Crystal & Case & Theory & Remark & Bonded N–C distance [Å] & Bonded N–Ta distance [Å] & r(N_ads–Hf_surf) [Å] & Height along the surface normal, measured from the adsorbate-free slab's topmost heavy atom [Å] \\
\hline
hydroxylated monoclinic HfO2(-111), with 2.3 terminal OH and 2.3 bridging OH per nm² & N atom (in C12H29N3Ta; bonded to C and Ta, and to Hf of the surface) of the adsorbed product of the step O-H* + Ta(NtBu)(NEt2)3 → O-Ta(NtBu)(NEt2)2* + HNEt2, coverage 0.76 per nm² & r2SCAN+rVV10 & the product may have lower forms & 1.50 & 1.94 & 2.24 & 0.7 \\